Within r2SCAN, SiGe (F-43m) with B on 6.25% of the Si sites (1.5×10²¹ cm⁻³) (ordered alloy, periodic array of neutral dopants, at the undoped r2SCAN lattice) (remark: not checked against measurements) is found to have an average linear lattice expansion if the cell were free to relax of -0.823 %, a ratio of linear lattice strain to dopant concentration, ε/N of -5.62 Å3 and a calculated strain-induced band-gap shift (dopant lattice strain only) of -0.038 eV. the gas-phase dissociative ionization e⁻ + W(NtBu)2 → W(NtBu) + NtBu⁺ (rearranged) + 2 e⁻ was studied in ωB97M-V//ωB97X-D3(BJ) (remark: not checked against measurements; spin-contaminated), where its 0 K thermochemical limit for the reaction equals 11.20 eV. Within PBEsol, scandium-doped wurtzite AlN (33.3% of cation sites) ((0001) film, equibiaxial strain -3%, one SQS realization, cell contents Al32Sc16N48) (remark: not checked against measurements) is found to have a unit-cell parameter a of 3.170 Å and a unit-cell parameter c of 5.162 Å. Within optB88-vdW//rev-vdW-DF2, the reaction H2* → 2 H* on Ru(0001) precovered with 1.3 PhEt per nm² (1.59 nm² cell, PhEt: ethylbenzene) (remark: not checked against measurements) is found to have a ΔE_rxn (species adsorbed separately) of -0.66 eV. The reaction Si-O + H2O → Si-OH + H-O of one molecule with one Si-O bond in amorphous SiO2 of ordinary density, built by bond switching (at one 1.63 Å bond picked for a low transition state, with the attacked Si bonded to 4 O, and the leaving O to 2 Si at an angle of 130° to the bond) was studied in PBE0-D3(BJ) on r²SCAN+rVV10 geometries (remark: the glass is a bond-switching model), where its calculated Eg (Γ point, unreacted cell without the molecule) equals 8.31 eV, its calculated HOMO–LUMO gap of the reactant-complex cell at Γ equals 7.89 eV, its calculated gamma-point energy gap of the simulation cell at the TS geometry equals 8.12 eV and its calculated product-state energy gap of the cell at the Gamma point equals 8.30 eV. A Cl atom (in Cl5Si2; bonded to Si; one of 4 alike) of reacted Si2Cl6 (split into Cl5Si2 (on O and Zn) and Cl (on Ga)) on bare amorphous InGaZnO4 substrate (surface concentration Γ = 0.86 nm⁻²) was studied in r²SCAN on r²SCAN+rVV10 geometries (remark: one small patch, and a learned potential made the glass; other products may be lower), where its Cl Bader charge (ground state) equals -0.75 e, its Bader charge on core-ionised Cl, counting the hole's positive charge equals 0.00 e, its increase in the adsorbate's Bader electron population with the core hole (an overestimate of the charge transfer) equals 0.13 and its range (max − min) of Cl 2p3/2 shifts over like atoms in the initial-state approximation equals 0.45 eV. Within rev-vdW-DF2, C2H6 adsorbed on Ir(211) is found to have a smallest bond length between H of the adsorbate and Ir of the surface of 1.98 Å, a maximum C-H bond length within the adsorbate of 1.15 Å and a C–C bond length in the adsorbate of 1.52 Å. Within HSE06 on r²SCAN+rVV10 geometries, perovskite CaTiO3 with 1 La for Ca and 1 Al for Ti in 8 formula units (one quasi-random cell, stress-free) (remark: not checked against measurements) is found to have an energy with respect to 0.875 CaTiO3 + 0.125 LaAlO3 in their perovskite phases of 24.3 meV per formula unit. A surface Rh atom (bonded to 9 Rh, and to S of the adsorbate; 0.1 Å above the adsorbate-free surface's top heavy atom; one of 2 alike) beside intact adsorbed SF4 on uncovered (111) face of rhodium (surface concentration Γ = 1.01 nm⁻²) was studied in r²SCAN ΔSCF on r²SCAN+rVV10 geometries (remark: its lab check passed, but had no case like this), where its Rh 3d5/2 core-level binding energy (CLBE, Fermi-level reference, aligned to one measured peak) equals 306.95 eV, its Rh 3d5/2 core-level shift with respect to the substrate line equals -0.27 eV, its ΔBE_initial(Rh 3d5/2) vs. substrate peak equals -0.48 eV and its ΔBE_final(Rh 3d5/2) vs. substrate peak equals 0.21 eV. Within PBEsol on r²SCAN+rVV10 geometries, anatase-type TiO2 with Ti-site co-doping by 1 Sc and 1 Ta per 8 formula units (most stable configuration found, cell and ions fully relaxed, P-42m symmetry, ideal anatase axes (a ≤ b)) (remark: this method missed its lab check) is found to have a clamped-ion permittivity ε∞,a of 6.33, an ε^∞_bb of 6.33 and an optical dielectric constant along the c axis of 5.72. Within r²SCAN+rVV10, Cr substituting for Te in free-standing monolayer 2H-MoTe2 (remark: not checked against measurements) is found to have a formation energy when neutral (from bcc Cr and solid Te) of 3.26 eV. the reaction in which HF2⁻, accompanied by NH4⁺, splits the Si–N bond of the silicon nitride model fragment Si(NH2)3-NHSiH3 in an aqueous medium (reactants plus 3 explicit H2O, preformed etchant complex conc. 1 M, associative mechanism) was studied in PBE0-D3(BJ)/SMD//B3LYP-D4 (remark: this method missed its lab check; probably overstates the barrier, as another protonated group would leave first; ωB97M-V's Si-N barriers are far below those from measured etch rates), where its Gibbs energy of activation at 25 °C taken as the largest increase from the reactants or any preceding minimum on or off the reaction path equals 40.2 kJ mol⁻¹ and its log10 of the pseudo-first-order Eyring rate constant per bond in s⁻¹ at 25 °C and 1 mol/L preassociated etchant equals 5.7. Within RPBE ΔSCF on r²SCAN+rVV10 geometries, a Cl atom (in Cl4Ta; bonded to Ta, and to Ti of the surface; Cl-Ta 2.43 Å, Cl-surface Ti 2.43 Å; one of 2 alike) of reacted TaCl5 (split into Cl4Ta (on Si and Ti) and Cl (on Ti)) on pristine (001) facet of C54-type TiSi2 (surface concentration Γ = 0.64 nm⁻²) (remark: not checked against measurements; the thin slab distorts; the surface is metastable, as it has a lower form; other products may be lower) is found to have a chemical shift ΔEb of the Cl 2p3/2 photoelectron line against its mean position for the different Ta-bonded Cl atoms in TaCl5 vapour, on adding the substrate's work function before adsorption of -2.83 eV. One H2 molecule in hydrogenated amorphous silicon, with 10% H (modelled as H12Si108) (at one cell's lowest site, centred 2.51 Å from the nearest atom of the undisturbed glass, closest contact H to H 2.24 Å, at rest) was studied in r²SCAN+rVV10 (remark: a learned potential made the glass; bonds of the glass change), where its QTAIM charge of the molecule equals -0.02 e, its intramolecular bond distance equals 0.750 Å, its maximum host-atom displacement equals 1.49 Å, its strain energy E_strain of the host glass equals 0.23 eV and its deformation energy E_def remaining after guest removal equals 0.23 eV. Within harmonic transition-state theory on rev-vdW-DF2, the decomposition of surface-bound SiBr2N(CH3)2 to surface-bound N(CH3)2 and SiBr2 on silicon-terminated NbSi2(10-12) (remark: this method missed its lab check on barriers) is found to have a log₁₀ of the forward rate constant kf (s⁻¹) at 200 °C of 8.0, a log₁₀ of the forward rate constant kf (s⁻¹) at 300 °C of 9.0, a log₁₀ of the forward rate constant kf (s⁻¹) at 400 °C of 9.6 and a 300 °C reverse rate constant per site at unit coverages, log10(k/s⁻¹) of 9.2. thermal ALD of CoAl on Al/Co-terminated CoAl(110) from CoCp2, then Al(CH3)2Cl, then H2 (doses: 10 Pa for 2 s then 100 Pa for 10 s then 100 Pa for 10 s, with 5 s purges) was studied in a mean-field microkinetic model on r²SCAN+rVV10//rev-vdW-DF2 (worse than guessing on published processes) (remark: this model missed its lab check; the model has no sink for the precursor's carbon, so any that stays limits growth; the slab's lower magnetic state isn't used; no growth of CoAl, with solid C favoured; that may be false, as this functional puts deposition too far uphill; not yet steady), where its net growth per cycle (GPC) of Al at 300 °C equals 0.00 atoms/nm² and its net growth per cycle (GPC) of Co at 300 °C equals 0.00 atoms/nm². Within dielectric-dependent range-separated hybrid r²SCAN, Bi_Se in free-standing puckered monolayer SnSe (remark: an unsure charge correction; such values missed their lab check) is found to have a transition level ε(2+/1+) measured from the VBM of 0.16 eV, a transition level ε(2+/1+) measured down from the CBM of 2.03 eV and a CTL (+2/+1) w.r.t. vacuum of -4.92 eV. Within rev-vdW-DF2, the reaction Sc(Me-amd)Cp2(g) + 4 Al(CH3)3(g) → Al3Sc(s) + AlCp(g) + CpH(g) + CH3NCCH2(g) + 6 C2H4(g) + HCN(g) + 7 H2(g) (Me-amd: N,N'-dimethylacetamidinate) (remark: this method missed its lab check, putting depositions too far uphill) is found to have a reaction energy without zero-point or thermal corrections of 12.77 eV, a Gibbs free energy of reaction at 200 °C and 1 bar partial pressure of each gas of 4.78 eV, a Gibbs free energy of reaction at 300 °C and 1 bar partial pressure of each gas of 3.41 eV and a Gibbs free energy of reaction at 400 °C and 1 bar partial pressure of each gas of 2.05 eV. the gas-phase dissociative ionization e⁻ + SnH(NMe2) → Sn(NMe2)⁺ + H + 2 e⁻ was studied in B2GP-PLYP-D3(BJ)//ωB97X-D3(BJ) (remark: not checked against measurements), where its 0 K thermochemical limit for the reaction equals 8.87 eV. Within rev-vdW-DF2, SiI2OC(CH3)(CHC(CH3)(O)) adsorbed on Si-terminated MnP-type RhSi(011) (axes b < a < c) is found to have an intra-adsorbate O–Si bond length of 1.66 Å and a maximum Si-I bond length within the adsorbate of 2.86 Å. Within r²SCAN-D4/SMD//B3LYP-D4, the SiH2(OSiH3)–OSiH3 + H3PO4 reaction in water (Si–O cleavage, cluster model of hydrogen silsesquioxane) (microsolvated by 3 extra waters, 1 mol/L etchant, associative route, not the most favorable path found) (remark: this method missed its lab check) is found to have a ΔG‡(25 °C, largest rise from reactants or any earlier minimum) of 68.0 kJ mol⁻¹. Within LAK on r²SCAN geometries, an O atom (neighbours Ga at 1.91 Å (which has 4 O), Ga at 1.95 Å (6 O), In at 2.15 Å (4 O); 2.25 Å from the defect) at an O vacancy holding one H (charge +1; as H on metal; the missing O was bonded to 2 In and 1 Ga; nearest metals Ga at 1.9 Å, In at 2.0 Å, In at 2.1 Å, Ga at 3.4 Å and In at 3.6 Å) in amorphous In-Ga oxide (In:Ga = 2:1) (remark: such values missed their lab check; a learned potential made the glass) is found to have a nuclear quadrupole coupling constant C_Q of ¹⁷O of 4.34 MHz and a quadrupolar asymmetry parameter ηQ of 0.28. Within HSE06, oxygen vacancy in amorphous Ga–Zn–O (Ga:Zn = 1:2) (avg. of 3 O sites, NN = 4 Zn) (remark: a learned potential made the glass; not checked against measurements) is found to have a lowest vacancy hopping barrier for a single hop in the +2 charge state of 0.73 eV. Within r2SCAN, La on Hf's site in a stack of monoclinic HfO2(001) between Ti3AlC(001) electrodes (2.8 Å from the electrode's outer plane at interface 1, at a site bonded to 6 O, 7.5×10¹³ per cm²) (remark: one site in one model; far spins add noise; not checked against measurements) is found to have a formation energy at the electrode Fermi level, referenced to dhcp La and hcp Hf of -0.57 eV.